Simulation summary

1. hexagonal lanthana in P-3m1, Bi substitutional on La (Bi_La), charge +1, spin 1/2, about C3v symmetry, nucleus: La with 7 O at 2.35 to 2.71 Å, 2.48 Å from the atom with the most spin, mean of 6 alike: HSE06 (remark: this charge is never the stable one; the isotropic part lacks core polarization) smallest-magnitude principal value of the ¹³⁹La hyperfine tensor -1.63 MHz, lanthanum-139 principal hyperfine constant A2 (second largest in magnitude) -2.02 MHz, lanthanum-139 principal hyperfine constant Azz (largest in magnitude) 2.25 MHz
2. zirconium orthosilicate in I4_1/amd, La substitutional on Zr next to a La substitutional on Zr (La_Zr–La_Zr), charge -1, spin 1/2, about Cs symmetry, nucleus: La with 8 O at 2.27 to 2.49 Å, part of the defect, 2.39 Å from the atom with the most spin: HSE06 (remark: the isotropic part lacks core polarization) smallest-magnitude principal value of the ¹³⁹La hyperfine tensor -47.5 MHz, lanthanum-139 principal hyperfine constant A2 (second largest in magnitude) -51.3 MHz, lanthanum-139 principal hyperfine constant Azz (largest in magnitude) 60.3 MHz